First-principles data

r2SCAN+rVV10 predicts that amorphous 88TiO2–12SrO (mol%) (remark: a learned potential made the glass) has a mean Born charge (O) of -2.60 e, a mean Born charge (Sr) of 2.75 e and a mean Born charge (Ti) of 5.18 e.
r2SCAN+rVV10 predicts that amorphous Si53Mg39La8 oxynitride with 15% N (remark: a learned potential made the glass) has a mean Born charge (La) of 3.91 e, a mean Born charge (Mg) of 2.07 e, a mean Born charge (N) of -2.14 e, a mean Born charge (O) of -1.82 e and a mean Born charge (Si) of 3.07 e.
r2SCAN+rVV10 gives amorphous 57.6Ta2O5–30.5ZrO2–11.9Al2O3 (mol%) (remark: a learned potential made the glass) a mean Born charge (Al) of 3.28 e, a mean Born charge (O) of -2.40 e, a mean Born charge (Ta) of 5.91 e and a mean Born charge (Zr) of 5.41 e.
r2SCAN+rVV10 gives amorphous Si8Se78Te14 (remark: a learned potential made the glass) a mean Born charge (Se) of -0.39 e, a mean Born charge (Si) of 2.45 e and a mean Born charge (Te) of 0.78 e.
r2SCAN+rVV10 predicts that amorphous 53.4TiO2–41.9PbO–4.7Nb2O5 (mol%) (remark: a learned potential made the glass) has a mean Born charge (Nb) of 5.67 e, a mean Born charge (O) of -2.63 e, a mean Born charge (Pb) of 3.29 e and a mean Born charge (Ti) of 4.84 e.
r2SCAN+rVV10 predicts that amorphous Ge25Sb20Si7Te48 (remark: a learned potential made the glass) has a mean Born charge (Ge) of 1.77 e, a mean Born charge (Sb) of 1.93 e, a mean Born charge (Si) of 1.79 e and a mean Born charge (Te) of -2.00 e.
r2SCAN+rVV10 gives amorphous 23.5Al2O3–43.2ZrO2–33.3SiO2 (mol%) (remark: a learned potential made the glass) a mean Born charge (Al) of 2.89 e, a mean Born charge (O) of -2.02 e, a mean Born charge (Si) of 3.38 e and a mean Born charge (Zr) of 4.69 e.
r2SCAN+rVV10 predicts that amorphous Si65H22N7C6 (2.010 g/cc) (remark: a learned potential made the glass; the alloy has partly unmixed) has a mean Born charge (C) of -0.54 e, a mean Born charge (H) of -0.26 e, a mean Born charge (N) of -3.13 e and a mean Born charge (Si) of 0.48 e.
r2SCAN+rVV10 gives amorphous Ge10Se57S33 (remark: a learned potential made the glass) a mean Born charge (Ge) of 2.43 e, a mean Born charge (S) of -0.56 e and a mean Born charge (Se) of -0.10 e.
r2SCAN+rVV10 gives amorphous As45S55 (remark: a learned potential made the glass) a mean Born charge (As) of 1.62 e and a mean Born charge (S) of -1.32 e.
r2SCAN+rVV10 predicts that amorphous 71SiO2–19.4P2O5–9.7K2O (mol%) (remark: a learned potential made the glass; the cells have voids) has a mean Born charge (K) of 1.20 e, a mean Born charge (O) of -1.54 e, a mean Born charge (P) of 3.30 e and a mean Born charge (Si) of 3.24 e.
r2SCAN+rVV10 gives amorphous 36ZrO2–35SiO2–23HfO2–6TiO2 (mol%) (remark: a learned potential made the glass) a mean Born charge (Hf) of 4.81 e, a mean Born charge (O) of -2.21 e, a mean Born charge (Si) of 3.62 e, a mean Born charge (Ti) of 4.48 e and a mean Born charge (Zr) of 4.90 e.